Computed values

formula & case & method & remark & calculated average energy of the second-lowest majority-spin Mo d gap state above the VB edge [eV] & calculated bottom of the second-lowest majority-spin Mo d level in the gap (above the valence band edge) [eV] & calculated top of the second-lowest majority-spin Mo d level in the gap (above the valence band edge) [eV] & filling of the second-lowest spin-majority Mo d state in the bandgap [%] & share on Mo of the second-lowest majority-spin Mo d level in the gap [%] \\
\hline
Pmc21 MgZnO$_{2}$ doped with 1.3×10^21 cm^-3 Mo on Zn sites (6.25% substitution) & ordered alloy, periodic array of neutral dopants, at the undoped r2SCAN lattice, site symmetry 1, no spin-orbit coupling & LAK on r2SCAN geometries & not checked against measurements; another form is close in energy, and other methods may prefer it; its carriers are neither clearly free nor bound & 2.80 & 2.43 & 2.92 & 98 & 65 \\